First-principles data

| formula | symmetry | case | theory | median free path (heat carriers) [nm] | median speed (heat carriers) [km/s] | median lifetime (heat carriers) [ps] |
|---|---|---|---|---|---|---|
| Sr₃TeSe₂ | P-3m1 | 600 K | r2SCAN+rVV10 | 13 | 2.0 | 6.3 |
| Cu₂NiO₃ | Pmmn | 600 K | r2SCAN+U | 37 | 2.9 | 13 |
| Nb₅Si₃ | I4/mcm | 300 K | r2SCAN | 65 | 3.7 | 18 |
| δ′-NbN | - | 300 K | r2SCAN | 240 | 4.2 | 49 |
| h-LiMnBO₃ | - | 300 K | r2SCAN+U | 34 | 3.9 | 8.2 |
| TiGeMoO₆ | P-31c | 300 K | r2SCAN+U | 31 | 3.9 | 6.8 |
| Sr₃MnTi₂O₉ | P-3m1 | 300 K | r2SCAN+U | 4.8 | 4.0 | 1.2 |
| NiO₂ | P6₃mc | 300 K | r2SCAN+U+rVV10 | 220 | 5.2 | 26 |